DFT results

| formula | symmetry | case | theory | remark | log10 of the equilibrium association constant K = [XY]/([X][Y]) in dilute solution at 100 °C (pair and free-solute concentrations per host atom) | log10 of the equilibrium association constant K = [XY]/([X][Y]) in dilute solution at 400 °C (pair and free-solute concentrations per host atom) |
|---|---|---|---|---|---|---|
| Ru | No. 194 | interstitial-substitutional N-P pair (P on the Ru site), supercell with 96 lattice sites | RPBE on rescaled r²SCAN geometries | not checked against measurements; the interaction reaches far, so further shells and periodic images may matter; only an order of magnitude, with no vibrational entropy | 14.9 | 8.4 |